Computed values

When a Ce_{Zr} center in tetragonal ZrO₂ (P4₂/nmc, #137) is calculated with DD-RSH-CAM, the nearest-neighbour Ce–O distance, charge state +2 is 2.15 Å, the magnitude of the Ce displacement from its lattice site for defect charge +2 is 0.07 Å, the nearest-neighbour Ce–O distance, charge state 0 is 2.19 Å, the magnitude of the Ce displacement from its lattice site for defect charge 0 is 0.00 Å, the nearest-neighbour Ce–O distance, charge state -1 is 2.31 Å and the magnitude of the Ce displacement from its lattice site for defect charge -1 is 0.00 Å.